formula, symmetry, system, theory, remark, result
pyrochlore lutetium pyrogermanate, "Fd-3m, #227", CB electrons, r²SCAN+SOC, -, thermopower at 900 K for a doping level of 1e+18 cm⁻³ -496 uV/K; thermopower at 900 K for a doping level of 1e+19 cm⁻³ -300 uV/K; thermopower at 900 K for a doping level of 1e+20 cm⁻³ -127 uV/K
Sr3Ga3Ge2NbO14, "P321, #150", holes, r²SCAN+SOC, "The holes are so heavy that they may hop rather than move in bands, which the calculation assumes", thermopower at 900 K for a doping level of 1e+18 cm⁻³ 828 uV/K; thermopower at 900 K for a doping level of 1e+19 cm⁻³ 629 uV/K; thermopower at 900 K for a doping level of 1e+20 cm⁻³ 431 uV/K; thermopower at 900 K for a doping level of 1e+21 cm⁻³ 231 uV/K
strontium copper arsenide (SrCu4As2), "R-3m, #166", CB electrons, HSE06+SOC, -, thermopower at 900 K for a doping level of 1e+18 cm⁻³ -21 uV/K; thermopower at 900 K for a doping level of 1e+19 cm⁻³ -21 uV/K; thermopower at 900 K for a doping level of 1e+20 cm⁻³ -22 uV/K; thermopower at 900 K for a doping level of 1e+21 cm⁻³ -27 uV/K
epsilon-vanadyl phosphate, "Cc, #9", holes, r²SCAN+SOC, -, thermopower at 900 K for a doping level of 1e+18 cm⁻³ 821 uV/K; thermopower at 900 K for a doping level of 1e+19 cm⁻³ 623 uV/K; thermopower at 900 K for a doping level of 1e+20 cm⁻³ 424 uV/K; thermopower at 900 K for a doping level of 1e+21 cm⁻³ 226 uV/K